Relaxed structures from a DFT study of interstitial Co in Al7BN8 (Cm)

They can include metastable forms and reference structures, such as a clean host or a free molecule. Learned potentials proposed many of the starting structures, and made any amorphous part.

A periodic cell (Al42B6CoN48, charge +2, net moment 3 μB), relaxed in HSE06 with forces of up to 0.20 eV/Å left:
97
Lattice="9.7657 0 0.0055 4.8829 -9.1373 0.0027 -0.0177 0 -10.5579" pbc="T T T"
Al -0.016 0.001 -10.553
Al 5.019 -6.099 -10.545
N 12.918 -6.093 -10.535
N 8.006 -3.063 -10.469
Al 9.89 -3.053 -10.519
Al 5.01 -0.001 -10.54
Al 7.385 -7.696 -9.69
Al 2.502 -4.601 -9.68
Al 7.394 -4.639 -9.697
N 10.412 -4.607 -9.671
Al 2.472 -1.512 -9.662
N 5.508 -7.636 -9.627
N 10.385 -7.591 -9.637
Al 12.266 -7.57 -9.648
N 5.505 -4.542 -9.636
N 5.481 -1.546 -9.619
Al 7.353 -1.544 -9.637
N 10.352 -1.498 -9.619
N 8.07 -5.032 -8.018
N 7.96 -8.01 -7.853
Al 4.967 -7.598 -7.864
Al 9.874 -7.646 -7.875
Al 9.887 -4.665 -7.907
Al 4.898 -4.589 -7.917
Al 4.881 -1.443 -7.881
N 12.836 -7.428 -7.785
N 3.033 -4.697 -7.798
N 2.992 -1.47 -7.791
Al 9.847 -1.532 -7.844
N 7.894 -1.524 -7.745
Al 7.462 -6.512 -7.056
N 10.434 -9.132 -6.972
N 10.642 -6.13 -7.001
B 12.24 -6.094 -6.984
N 5.619 -6.041 -6.973
Al 2.449 -3.086 -6.979
N 10.359 -3.096 -7.018
N 5.72 -2.909 -6.954
B 2.461 -0.105 -7.029
N 0.817 -0.003 -7.008
Al 12.261 -8.991 -6.934
B 7.194 -2.399 -6.783
Co 7.048 -4.404 -6.512
N 12.755 -6.072 -5.385
N 7.827 -2.908 -5.433
N 2.975 -0.014 -5.406
Al 9.753 -9.118 -5.26
Al 4.874 -6.088 -5.252
N 7.997 -6.069 -5.301
Al 9.915 -6.081 -5.266
N 3.096 -3.046 -5.252
Al 9.775 -3.02 -5.283
Al 5.012 -9.125 -5.245
N 12.895 -9.099 -5.22
Al 4.939 -2.993 -5.173
N 5.501 -7.575 -4.354
Al 7.374 -7.605 -4.354
N 10.37 -7.619 -4.353
N 5.527 -4.565 -4.363
N 10.331 -4.525 -4.354
Al 2.475 -1.551 -4.351
Al 12.256 -7.613 -4.327
Al 2.466 -4.532 -4.35
N 5.483 -1.466 -4.319
N 10.36 -1.539 -4.349
Al 7.351 -1.389 -4.261
Al 7.387 -4.682 -4.168
Al 4.96 -7.63 -2.568
Al 9.85 -7.601 -2.57
Al 4.948 -4.553 -2.554
Al 9.85 -1.508 -2.556
N 12.811 -7.75 -2.497
N 7.928 -7.492 -2.536
Al 9.876 -4.57 -2.545
N 3.041 -4.447 -2.528
N 3.033 -1.668 -2.518
Al 4.947 -1.525 -2.541
N 7.932 -1.387 -2.468
N 7.96 -4.691 -2.443
N 5.552 -9.133 -1.705
N 10.605 -9.131 -1.723
B 12.229 -9.125 -1.693
N 5.723 -6.091 -1.746
B 7.355 -6.144 -1.699
N 10.446 -6.095 -1.718
Al 12.28 -6.096 -1.693
B 2.461 -3.028 -1.713
N 5.557 -3.043 -1.707
N 10.605 -3.034 -1.72
Al 2.504 -0.013 -1.715
Al 7.395 -3.033 -1.647
N 7.873 -6.157 -0.19
N 12.751 -9.136 -0.102
N 2.995 -3.047 -0.139
Al 9.778 -6.103 -0.01
Al 4.89 -3.042 0.003
N 3.154 -0.041 -0.003

A periodic cell (Al42B6CoN48, charge -1), relaxed in HSE06 with forces of up to 0.13 eV/Å left:
97
Lattice="9.7657 0 0.0055 4.8829 -9.1373 0.0027 -0.0177 0 -10.5579" pbc="T T T"
Al 9.756 -6.075 -10.551
Al 9.756 -0.017 -10.55
Al 9.891 -9.11 -10.542
Al 5.008 -6.119 -10.545
Al 9.945 -3.046 -10.538
Al 7.352 -4.623 -9.762
Al 7.351 -1.469 -9.762
Al 2.564 -4.594 -9.669
N 10.484 -4.594 -9.699
Al 2.565 -1.499 -9.669
N 10.486 -1.498 -9.7
N 5.499 -7.651 -9.633
Al 7.387 -7.652 -9.64
N 10.382 -7.578 -9.63
Al 12.27 -7.579 -9.637
N 5.472 -4.559 -9.647
N 5.471 -1.533 -9.647
N 8.129 -1.087 -8.151
N 8.125 -5 -8.148
Co 7.964 -3.043 -8.112
Al 4.959 -7.615 -7.856
Al 9.842 -7.615 -7.853
Al 9.91 -4.601 -7.929
Al 9.912 -1.49 -7.929
N 7.933 -7.862 -7.781
N 12.814 -7.367 -7.778
N 3.067 -4.664 -7.803
Al 4.985 -4.576 -7.839
Al 4.985 -1.516 -7.839
N 3.067 -1.428 -7.802
N 5.763 -9.133 -7.012
N 10.447 -9.132 -6.986
Al 12.289 -9.024 -7.022
Al 7.406 -6.205 -7.025
N 5.564 -6.097 -6.989
N 10.645 -6.094 -7.009
B 12.246 -6.081 -7.009
Al 2.512 -3.047 -6.969
N 10.435 -3.046 -6.988
B 2.482 -0.011 -7.015
N 5.595 -3.045 -6.833
B 7.101 -3.044 -6.558
N 12.758 -6.075 -5.389
N 2.993 -0.018 -5.395
Al 9.764 -9.136 -5.276
N 12.893 -9.135 -5.272
Al 4.881 -6.094 -5.279
N 8.01 -6.095 -5.274
Al 9.896 -6.082 -5.28
Al 9.723 -3.046 -5.294
Al 0.13 -0.01 -5.286
N 3.075 -3.046 -5.211
N 7.779 -3.047 -5.192
Al 4.912 -3.046 -5.12
N 5.5 -7.601 -4.374
Al 7.382 -7.601 -4.389
N 10.382 -7.628 -4.372
Al 12.264 -7.628 -4.386
Al 2.464 -4.548 -4.355
N 10.349 -4.541 -4.358
N 10.35 -1.55 -4.358
Al 2.464 -1.544 -4.355
Al 7.345 -4.659 -4.3
N 5.47 -4.616 -4.316
N 5.471 -1.476 -4.316
Al 7.347 -1.434 -4.3
N 12.805 -7.726 -2.555
Al 4.956 -7.629 -2.597
Al 9.839 -7.6 -2.594
N 7.923 -7.504 -2.558
Al 9.843 -4.584 -2.573
Al 9.844 -1.508 -2.573
N 7.927 -4.724 -2.507
Al 4.949 -4.574 -2.545
N 3.035 -4.435 -2.516
N 3.035 -1.658 -2.516
Al 4.949 -1.518 -2.546
N 7.928 -1.369 -2.506
N 10.61 -3.045 -1.757
N 5.551 -9.129 -1.725
Al 7.388 -9.135 -1.708
N 10.593 -9.117 -1.741
B 12.245 -9.097 -1.731
N 5.71 -6.11 -1.744
B 7.362 -6.133 -1.734
N 10.434 -6.099 -1.722
Al 12.271 -6.095 -1.705
B 2.474 -3.047 -1.731
N 5.57 -3.045 -1.72
Al 7.414 -3.046 -1.718
N 12.748 -9.083 -0.232
N 7.865 -6.148 -0.234
N 3.039 -3.047 -0.16
N 8.048 -9.123 0.003
N 12.93 -6.107 0.006
Al 4.913 -3.046 -0.003
N 8.076 -3.046 0

A periodic cell (Al42B6CoN48, charge +3), relaxed in DD-RSH-CAM:
97
Lattice="9.7657 0 0.0055 4.8829 -9.1373 0.0027 -0.0177 0 -10.5579" pbc="T T T"
N 12.912 -6.089 -10.539
N 8.002 -3.059 -10.455
Al 9.882 -3.048 -10.508
Al 5.015 -0.005 -10.545
Al 7.381 -7.705 -9.7
Al 12.271 -7.572 -9.659
Al 2.469 -4.606 -9.685
N 5.493 -4.543 -9.658
Al 2.477 -1.507 -9.664
N 5.505 -7.629 -9.631
N 10.394 -7.601 -9.641
Al 7.374 -4.611 -9.649
N 10.366 -4.608 -9.641
N 5.482 -1.56 -9.626
Al 7.354 -1.543 -9.64
N 10.36 -1.493 -9.619
Al 4.881 -4.6 -7.959
N 7.974 -7.978 -7.862
Al 9.895 -7.669 -7.883
Al 4.975 -7.601 -7.871
N 7.956 -4.844 -7.859
Al 9.838 -4.627 -7.871
Al 4.903 -1.468 -7.89
N 12.842 -7.436 -7.781
N 3.028 -4.699 -7.808
N 3.016 -1.463 -7.79
Al 9.866 -1.525 -7.847
N 7.909 -1.551 -7.745
Al 7.488 -6.461 -7.112
N 5.712 -9.127 -7.006
N 10.615 -6.124 -7.015
B 12.23 -6.095 -6.995
N 5.638 -6 -6.962
Al 2.461 -3.082 -6.987
N 10.384 -3.078 -7.014
N 5.795 -3.01 -6.953
B 2.47 -0.085 -7.02
N 5.561 -0.024 -6.978
Al 12.27 -9.016 -6.937
B 7.256 -2.481 -6.823
Co 6.819 -4.536 -6.255
N 7.838 -2.997 -5.479
N 7.857 -9.133 -5.404
N 12.739 -6.078 -5.398
Al 9.75 -9.113 -5.267
Al 4.839 -6.115 -5.257
Al 9.913 -6.068 -5.281
N 7.944 -5.999 -5.332
N 3.101 -3.048 -5.255
Al 9.786 -3.026 -5.295
Al 5.006 -9.132 -5.248
N 12.888 -9.12 -5.222
Al 4.931 -2.966 -5.187
N 5.635 -4.557 -4.481
N 5.487 -7.576 -4.36
Al 7.353 -7.588 -4.359
N 10.345 -7.605 -4.364
Al 2.459 -4.539 -4.361
Al 2.471 -1.548 -4.355
N 10.355 -1.545 -4.355
Al 12.239 -7.627 -4.333
N 10.314 -4.527 -4.345
N 5.484 -1.464 -4.33
Al 7.348 -1.413 -4.27
Al 7.496 -4.651 -4.099
Al 4.954 -7.634 -2.57
Al 9.85 -7.594 -2.568
Al 4.971 -4.561 -2.582
N 3.078 -4.493 -2.579
Al 9.848 -1.506 -2.559
N 12.804 -7.765 -2.506
N 7.928 -7.471 -2.539
Al 9.908 -4.566 -2.518
N 3.033 -1.661 -2.519
Al 4.949 -1.522 -2.548
N 7.934 -1.407 -2.481
N 7.989 -4.686 -2.385
N 5.736 -6.086 -1.762
N 5.555 -9.13 -1.711
N 10.604 -9.133 -1.732
B 12.227 -9.123 -1.698
B 7.36 -6.134 -1.673
N 10.46 -6.097 -1.709
Al 12.294 -6.106 -1.705
N 5.561 -3.051 -1.735
B 2.452 -2.975 -1.689
N 10.618 -3.024 -1.71
Al 2.506 -0.001 -1.717
Al 7.397 -3.025 -1.625
N 7.874 -6.145 -0.14
N 2.989 -3.047 -0.144
N 7.873 -0.003 -0.107
Al 5.031 -6.096 -0.004
Al 9.781 -6.108 -0.004
Al 4.885 -3.048 -0.021
Al 0.005 -0.001 0
N 3.158 -0.04 -0.009

A periodic cell (Al42B6CoN48, charge +3, net moment 4 μB), relaxed in DD-RSH-CAM with forces of up to 0.20 eV/Å left:
97
Lattice="9.7657 0 0.0055 4.8829 -9.1373 0.0027 -0.0177 0 -10.5579" pbc="T T T"
N 12.91 -6.091 -10.538
N 7.999 -3.064 -10.454
Al 9.881 -3.05 -10.516
Al 5.009 -0.006 -10.542
Al 7.377 -7.712 -9.701
Al 12.261 -7.57 -9.66
Al 2.477 -4.601 -9.7
Al 7.377 -4.637 -9.709
N 10.384 -4.609 -9.664
Al 2.471 -1.514 -9.665
N 5.502 -7.637 -9.632
N 10.385 -7.597 -9.641
N 5.499 -4.552 -9.643
N 5.479 -1.553 -9.618
Al 7.348 -1.537 -9.643
N 10.353 -1.498 -9.619
Al 4.84 -4.642 -7.96
N 7.971 -8.011 -7.87
Al 9.882 -7.661 -7.883
Al 4.955 -7.616 -7.879
N 8.034 -4.981 -7.948
Al 9.915 -4.651 -7.894
Al 4.891 -1.449 -7.883
N 12.831 -7.42 -7.786
N 3.003 -4.699 -7.809
N 3.001 -1.468 -7.79
Al 9.86 -1.523 -7.846
N 7.904 -1.501 -7.747
N 5.709 -9.13 -7.006
Al 7.427 -6.58 -7.02
N 10.62 -6.135 -7.002
B 12.225 -6.103 -6.986
N 5.615 -6.032 -6.98
Al 2.454 -3.079 -6.977
N 10.367 -3.086 -7.016
B 2.468 -0.112 -7.031
N 5.554 -0.002 -6.974
Al 12.258 -8.971 -6.925
N 5.783 -2.917 -6.947
B 7.23 -2.334 -6.778
Co 7.04 -4.42 -6.538
N 7.847 -2.894 -5.479
N 12.747 -6.072 -5.393
N 2.981 -0.002 -5.404
Al 9.758 -9.117 -5.259
Al 4.856 -6.096 -5.251
Al 9.922 -6.075 -5.259
N 7.975 -6.038 -5.304
N 3.109 -3.047 -5.256
Al 9.784 -3.012 -5.281
Al 5.011 -9.125 -5.244
N 12.895 -9.093 -5.218
Al 4.949 -2.984 -5.17
N 5.502 -7.571 -4.358
N 10.359 -7.613 -4.353
N 5.558 -4.567 -4.39
Al 2.467 -4.532 -4.355
N 10.33 -4.52 -4.355
Al 2.48 -1.552 -4.352
N 10.367 -1.534 -4.351
Al 7.369 -7.615 -4.338
Al 12.248 -7.613 -4.324
N 5.493 -1.465 -4.318
Al 7.358 -1.381 -4.257
Al 7.387 -4.718 -4.104
Al 4.958 -7.636 -2.569
Al 9.854 -7.599 -2.565
Al 4.947 -4.555 -2.554
N 3.054 -4.472 -2.55
Al 9.853 -1.506 -2.559
N 12.81 -7.754 -2.5
N 7.929 -7.486 -2.531
Al 9.893 -4.568 -2.539
N 3.035 -1.667 -2.518
Al 4.952 -1.523 -2.539
N 7.937 -1.399 -2.471
N 7.977 -4.689 -2.409
N 5.73 -6.093 -1.751
N 5.557 -9.133 -1.709
N 10.607 -9.132 -1.723
B 12.23 -9.119 -1.689
B 7.355 -6.151 -1.679
N 10.451 -6.096 -1.714
Al 12.283 -6.1 -1.701
B 2.454 -2.998 -1.699
N 5.56 -3.047 -1.713
N 10.609 -3.027 -1.714
Al 2.507 -0.015 -1.711
Al 7.396 -3.028 -1.638
N 7.872 -6.161 -0.164
N 12.753 -9.136 -0.104
N 2.992 -3.048 -0.142
Al 5.026 -6.107 -0.002
Al 9.78 -6.111 -0.013
Al 4.888 -3.043 -0.004
Al 0.002 -0.005 -0.004
N 3.154 -0.047 -0.003

A periodic cell (Al42B6CoN48, charge +2, net moment 3 μB), relaxed in DD-RSH-CAM with forces of up to 0.14 eV/Å left:
97
Lattice="9.7657 0 0.0055 4.8829 -9.1373 0.0027 -0.0177 0 -10.5579" pbc="T T T"
Al -0.014 -0.002 -10.556
Al 5.017 -6.104 -10.549
N 12.917 -6.094 -10.535
N 8.003 -3.065 -10.463
Al 9.888 -3.053 -10.517
Al 5.007 -0.001 -10.539
Al 7.383 -7.7 -9.693
Al 2.496 -4.601 -9.687
Al 7.394 -4.647 -9.693
N 10.413 -4.606 -9.677
Al 2.471 -1.513 -9.665
N 5.506 -7.639 -9.629
N 10.38 -7.592 -9.637
Al 12.26 -7.568 -9.65
N 5.504 -4.548 -9.64
N 5.479 -1.546 -9.619
Al 7.349 -1.548 -9.634
N 10.351 -1.498 -9.618
N 8.079 -5.06 -8.032
N 7.957 -8.017 -7.852
Al 4.965 -7.607 -7.866
Al 9.871 -7.647 -7.874
Al 9.881 -4.668 -7.914
Al 4.884 -4.622 -7.934
Al 4.887 -1.447 -7.879
N 12.833 -7.433 -7.785
N 3.031 -4.697 -7.802
N 2.997 -1.474 -7.793
Al 9.852 -1.537 -7.841
N 7.896 -1.522 -7.736
Al 7.454 -6.511 -7.076
N 10.433 -9.132 -6.971
N 5.609 -6.056 -6.98
N 10.641 -6.13 -6.999
B 12.233 -6.099 -6.983
Al 2.45 -3.088 -6.979
N 10.361 -3.1 -7.017
B 2.463 -0.107 -7.033
N 0.817 -0.009 -7.007
Al 12.257 -8.985 -6.927
N 5.748 -2.897 -6.946
B 7.205 -2.375 -6.771
Co 7.013 -4.424 -6.494
N 12.756 -6.068 -5.384
N 7.841 -2.883 -5.43
N 2.978 -0.012 -5.405
Al 9.754 -9.114 -5.26
Al 4.873 -6.092 -5.254
N 7.979 -6.054 -5.305
Al 9.907 -6.075 -5.267
N 3.101 -3.045 -5.254
Al 9.771 -3.013 -5.284
Al 5.009 -9.125 -5.244
N 12.891 -9.092 -5.216
Al 4.945 -2.984 -5.17
N 5.503 -7.576 -4.357
Al 7.374 -7.603 -4.359
N 10.367 -7.612 -4.355
N 5.54 -4.561 -4.37
Al 2.466 -4.527 -4.353
N 10.331 -4.522 -4.357
Al 2.479 -1.548 -4.354
Al 12.253 -7.609 -4.326
N 5.486 -1.459 -4.316
N 10.367 -1.535 -4.35
Al 7.356 -1.389 -4.259
Al 7.394 -4.68 -4.146
Al 4.962 -7.631 -2.573
Al 9.85 -7.597 -2.571
Al 4.95 -4.55 -2.556
Al 9.855 -1.506 -2.558
N 12.812 -7.745 -2.497
N 7.928 -7.49 -2.539
Al 9.883 -4.571 -2.546
N 3.042 -4.444 -2.528
N 3.037 -1.663 -2.522
Al 4.95 -1.523 -2.541
N 7.936 -1.388 -2.467
N 7.968 -4.685 -2.432
N 5.553 -9.131 -1.706
N 10.604 -9.129 -1.721
B 12.227 -9.124 -1.685
N 5.722 -6.091 -1.749
B 7.354 -6.146 -1.692
N 10.448 -6.095 -1.717
Al 12.279 -6.096 -1.691
B 2.462 -3.032 -1.714
N 5.558 -3.042 -1.707
N 10.603 -3.034 -1.718
Al 2.504 -0.012 -1.716
Al 7.394 -3.029 -1.64
N 7.872 -6.16 -0.194
N 3 -3.049 -0.135
N 7.869 0 -0.098
Al 9.778 -6.102 -0.01
Al 4.893 -3.043 0.003
N 3.152 -0.042 -0.005

A periodic cell (Al42B6CoN48, charge -1), relaxed in DD-RSH-CAM with forces of up to 0.21 eV/Å left:
97
Lattice="9.7657 0 0.0055 4.8829 -9.1373 0.0027 -0.0177 0 -10.5579" pbc="T T T"
Al 9.89 -9.111 -10.539
Al 5.007 -6.118 -10.541
N 8.062 -3.046 -10.532
Al 9.953 -3.046 -10.538
Al 7.355 -4.642 -9.763
Al 7.355 -1.449 -9.764
Al 2.559 -4.595 -9.668
N 10.483 -4.595 -9.703
Al 2.56 -1.498 -9.668
N 10.485 -1.496 -9.704
Al 7.388 -7.654 -9.641
N 5.5 -7.649 -9.63
N 10.383 -7.58 -9.627
Al 12.271 -7.576 -9.639
N 5.477 -4.559 -9.642
N 5.476 -1.532 -9.642
N 8.137 -5.02 -8.166
Co 8.016 -3.043 -8.185
N 8.141 -1.066 -8.17
Al 4.96 -7.61 -7.853
Al 9.843 -7.619 -7.85
Al 9.914 -4.617 -7.933
Al 9.916 -1.474 -7.934
N 7.933 -7.859 -7.783
N 12.815 -7.37 -7.78
N 3.063 -4.663 -7.799
Al 4.985 -4.574 -7.832
Al 4.985 -1.518 -7.832
N 3.064 -1.43 -7.799
N 5.762 -9.131 -7.01
N 10.45 -9.134 -6.986
Al 12.293 -9.026 -7.026
Al 7.41 -6.203 -7.028
N 5.566 -6.095 -6.988
N 10.644 -6.096 -7.007
B 12.247 -6.077 -7.008
Al 2.496 -3.046 -6.968
N 10.415 -3.046 -7.001
B 2.483 -0.015 -7.013
N 5.588 -3.045 -6.817
B 7.107 -3.044 -6.567
N 12.761 -6.072 -5.384
N 2.996 -0.021 -5.391
Al 9.767 -9.135 -5.276
Al 4.884 -6.095 -5.278
N 8.008 -6.09 -5.273
Al 9.893 -6.085 -5.278
Al 9.709 -3.046 -5.301
Al 0.128 -0.007 -5.283
N 8.009 -0.003 -5.274
N 3.068 -3.046 -5.212
N 7.76 -3.047 -5.188
Al 4.907 -3.046 -5.116
N 5.499 -7.601 -4.37
Al 7.38 -7.599 -4.394
N 10.382 -7.628 -4.367
Al 12.262 -7.631 -4.392
Al 2.458 -4.543 -4.355
N 10.344 -4.543 -4.362
Al 2.458 -1.549 -4.356
N 10.343 -1.549 -4.362
Al 7.337 -4.654 -4.296
N 5.463 -4.617 -4.312
N 5.463 -1.475 -4.311
Al 7.338 -1.439 -4.296
N 12.805 -7.724 -2.56
Al 4.956 -7.629 -2.595
Al 9.84 -7.6 -2.592
N 7.923 -7.506 -2.562
Al 9.843 -4.585 -2.576
Al 9.843 -1.507 -2.576
N 7.925 -4.721 -2.503
Al 4.948 -4.572 -2.544
N 3.035 -4.441 -2.515
N 3.034 -1.651 -2.516
Al 4.948 -1.52 -2.545
N 7.926 -1.373 -2.503
N 10.61 -3.045 -1.753
N 5.552 -9.13 -1.728
Al 7.387 -9.133 -1.706
N 10.593 -9.119 -1.738
B 12.244 -9.097 -1.732
N 5.71 -6.109 -1.74
B 7.362 -6.133 -1.734
N 10.435 -6.098 -1.726
Al 12.27 -6.097 -1.703
B 2.473 -3.047 -1.725
N 5.57 -3.045 -1.717
Al 7.412 -3.046 -1.701
N 12.754 -9.079 -0.232
N 7.872 -6.151 -0.234
N 3.043 -3.047 -0.155
N 8.049 -9.126 0.006
Al 9.78 -6.081 0.003
N 12.932 -6.103 0.008
Al 4.922 -3.046 0.001
Al 0.013 -0.011 -0.002

A periodic cell (Al42B6CoN48, charge -1), relaxed in DD-RSH-CAM with forces of up to 0.16 eV/Å left:
97
Lattice="9.7657 0 0.0055 4.8829 -9.1373 0.0027 -0.0177 0 -10.5579" pbc="T T T"
Al 4.917 -3.046 -10.551
Al -0.005 -0.012 -10.556
Al 9.896 -9.111 -10.534
Al 5.013 -6.118 -10.536
N 8.059 -3.045 -10.519
Al 9.954 -3.046 -10.54
Al 7.368 -4.657 -9.765
Al 7.367 -1.434 -9.766
Al 2.571 -4.594 -9.675
N 10.499 -4.593 -9.716
Al 2.572 -1.498 -9.675
N 10.501 -1.498 -9.716
Al 7.396 -7.651 -9.633
N 5.507 -7.65 -9.628
N 10.39 -7.579 -9.625
Al 12.279 -7.579 -9.63
N 5.489 -4.56 -9.632
N 5.489 -1.531 -9.632
N 8.191 -5.1 -8.207
Co 8.048 -3.043 -8.155
N 8.196 -0.986 -8.211
Al 4.956 -7.61 -7.853
Al 9.84 -7.62 -7.85
Al 9.943 -4.658 -7.949
Al 9.945 -1.434 -7.95
N 7.934 -7.874 -7.772
N 12.816 -7.355 -7.768
N 3.052 -4.657 -7.8
Al 4.975 -4.573 -7.826
Al 4.975 -1.52 -7.826
N 3.053 -1.435 -7.799
N 5.77 -9.121 -6.998
Al 12.294 -9.019 -7.028
Al 7.411 -6.21 -7.03
N 5.568 -6.092 -6.988
N 10.652 -6.107 -6.995
B 12.25 -6.078 -7
Al 2.474 -3.046 -6.973
N 10.369 -3.046 -7.035
B 2.485 -0.014 -7.005
N 5.569 0 -6.989
N 5.552 -3.045 -6.807
B 7.068 -3.044 -6.559
N 12.762 -6.07 -5.38
N 2.997 -0.023 -5.387
Al 4.883 -6.093 -5.277
N 8.001 -6.089 -5.274
Al 9.886 -6.086 -5.275
Al 9.687 -3.046 -5.311
Al 0.121 -0.006 -5.28
Al 4.884 0 -5.277
N 8.002 -0.003 -5.274
N 3.04 -3.046 -5.214
N 7.743 -3.047 -5.183
Al 4.881 -3.046 -5.108
N 5.498 -7.601 -4.372
Al 7.378 -7.601 -4.393
N 10.38 -7.628 -4.369
Al 12.26 -7.629 -4.39
Al 2.448 -4.546 -4.352
N 10.334 -4.539 -4.368
N 10.335 -1.552 -4.368
Al 2.448 -1.547 -4.353
Al 7.33 -4.653 -4.293
N 5.454 -4.614 -4.308
N 5.455 -1.478 -4.308
Al 7.33 -1.44 -4.293
N 12.805 -7.724 -2.563
Al 4.957 -7.629 -2.596
Al 9.84 -7.6 -2.594
N 7.924 -7.507 -2.565
Al 9.841 -4.586 -2.578
Al 9.842 -1.506 -2.578
N 7.925 -4.721 -2.5
Al 4.946 -4.572 -2.54
N 3.032 -4.439 -2.513
N 3.031 -1.654 -2.514
Al 4.946 -1.52 -2.54
N 7.926 -1.372 -2.5
N 10.608 -3.046 -1.756
N 5.551 -9.129 -1.728
Al 7.385 -9.132 -1.705
N 10.59 -9.118 -1.736
B 12.244 -9.093 -1.734
N 5.708 -6.109 -1.738
B 7.362 -6.137 -1.736
N 10.434 -6.099 -1.726
Al 12.268 -6.099 -1.702
B 2.475 -3.047 -1.727
N 5.572 -3.045 -1.713
Al 7.412 -3.046 -1.7
N 12.754 -9.074 -0.245
N 7.871 -6.156 -0.247
N 3.056 -3.047 -0.156
N 8.055 -9.122 0.005
Al 9.779 -6.08 0.006
N 12.938 -6.108 0.008

A periodic cell (Al42B6CoN48, charge +1, net moment 2 μB), relaxed in DD-RSH-CAM with forces of up to 0.10 eV/Å left:
97
Lattice="9.7657 0 0.0055 4.8829 -9.1373 0.0027 -0.0177 0 -10.5579" pbc="T T T"
Al 9.882 -9.123 -10.543
Al 4.999 -6.106 -10.546
N 8.009 -3.045 -10.515
Al 7.364 -4.662 -9.786
Al 7.364 -1.43 -9.785
Al 7.369 -7.675 -9.653
Al 2.528 -4.584 -9.708
N 10.444 -4.603 -9.732
Al 2.528 -1.506 -9.708
N 10.444 -1.486 -9.731
N 5.484 -7.643 -9.633
N 10.367 -7.585 -9.631
Al 12.252 -7.552 -9.65
N 5.49 -4.547 -9.617
N 5.489 -1.543 -9.616
N 8.122 -4.934 -8.106
N 8.122 -1.158 -8.105
Al 9.986 -4.734 -7.968
Al 9.986 -1.357 -7.966
Al 9.82 -7.65 -7.86
Al 4.937 -7.578 -7.862
Al 4.901 -4.598 -7.85
Co 8.163 -3.046 -7.851
N 7.914 -7.837 -7.79
N 12.795 -7.392 -7.784
N 2.993 -4.654 -7.822
Al 4.901 -1.491 -7.848
N 2.992 -1.434 -7.821
N 10.256 -3.046 -7.081
N 5.741 -9.077 -6.994
B 7.337 -9.108 -6.988
Al 12.261 -9.031 -7.013
Al 7.378 -6.198 -7.017
N 10.624 -6.15 -6.991
N 5.538 -6.072 -6.992
B 12.218 -6.12 -6.984
Al 2.41 -3.045 -7.008
N 5.538 -0.017 -6.991
N 5.554 -3.044 -6.832
B 6.923 -3.046 -6.396
N 12.73 -6.082 -5.405
N 2.964 -0.011 -5.41
Al 4.969 -9.128 -5.27
Al 4.853 -6.092 -5.278
N 7.971 -6.085 -5.271
Al 9.851 -6.101 -5.267
N 2.982 -3.046 -5.256
Al 9.705 -3.045 -5.284
Al 4.852 0.001 -5.277
N 7.971 -0.006 -5.271
N 7.722 -3.046 -5.192
Al 4.812 -3.044 -5.102
N 5.472 -7.591 -4.374
Al 7.351 -7.598 -4.387
N 10.354 -7.638 -4.371
Al 12.233 -7.63 -4.384
Al 12.189 -4.556 -4.361
N 10.31 -4.543 -4.383
Al 2.424 -1.536 -4.367
N 10.31 -1.547 -4.382
Al 7.296 -4.681 -4.267
N 5.424 -4.601 -4.323
N 5.425 -1.488 -4.321
Al 7.297 -1.41 -4.266
N 12.785 -7.729 -2.559
Al 4.937 -7.62 -2.598
Al 9.82 -7.607 -2.595
N 7.904 -7.5 -2.562
Al 9.821 -4.588 -2.585
Al 9.821 -1.502 -2.584
N 7.905 -4.718 -2.494
Al 4.919 -4.568 -2.543
N 3.007 -4.433 -2.536
N 3.005 -1.658 -2.536
Al 4.918 -1.522 -2.542
N 7.906 -1.373 -2.493
B 2.448 -3.045 -1.751
N 10.579 -3.045 -1.771
N 5.541 -9.126 -1.749
Al 7.375 -9.134 -1.72
N 10.58 -9.124 -1.738
B 12.222 -9.092 -1.733
N 5.697 -6.102 -1.741
B 7.339 -6.137 -1.737
N 10.424 -6.101 -1.746
Al 12.258 -6.094 -1.718
N 5.544 -3.045 -1.715
Al 7.381 -3.045 -1.703
N 12.747 -9.064 -0.214
N 7.865 -6.165 -0.219
N 3.023 -3.045 -0.168
Al 4.887 -9.122 -0.037
Al 9.77 -6.106 -0.034
N 12.922 -6.089 -0.002
Al 4.908 -3.045 0.001
Al 9.934 -3.045 -0.01
N 3.156 -0.001 -0.006
